Computed values

| Formula | Symmetry | Functional | Result |
|---|---|---|---|
| PrMnO3 | Pnma | r2SCAN+U | heat of formation -2.95 eV atom⁻¹ |
| Ba2Co2O5 | P4/mmm | r2SCAN+U | magnetization M 0.00 μ_B/atom |